First-principles data

DFT (r2SCAN) gives Ge1 Mn2 Ni3 [I4/mmm] a density of 8.15 g/cm³, a cohesive energy of 4.33 eV/atom and a states at Fermi level of 0.52 per eV per atom.

DFT (r2SCAN) predicts that Co1 Cs1 F3 [R-3m] has a density of 5.00 g/cm³, an energy above competing phases of -26 meV/atom and a cohesive energy of 4.19 eV/atom.

DFT (r2SCAN) gives Co2 Cs1 Se2 [I4/mmm] a density of 5.81 g/cm³.

r²SCAN+U predicts that LiNbO3-type FeScO3 [R3c] has a density of 4.54 g/cm³ and an energy above competing phases of 31 meV/atom.

DFT (r2SCAN) gives Ba1 F1 Fe1 O2 [P4/mmm] a density of 6.15 g/cm³, an energy above competing phases of 127 meV/atom and a cohesive energy of 5.29 eV/atom.

DFT (r2SCAN) gives Cl3 Cs1 Li2 [Immm] a density of 2.88 g/cm³, an energy above competing phases of 11 meV/atom and a cohesive energy of 3.42 eV/atom.

DFT (r2SCAN) predicts that MnCoRh3Be [P4/nmm] has a density of 9.63 g/cm³, an energy above competing phases of 40 meV/atom, a cohesive energy of 5.00 eV/atom and a states at Fermi level of 0.65 per eV per atom.

r²SCAN+U+rVV10 predicts that scacchite (manganese dichloride) [R-3m] has a density of 3.05 g/cm³ and an energy above competing phases of -522 meV/atom. In the lab, MnCl2 (R-3m) shows a density of 3 g/cm³ (scacchite, X-ray cell).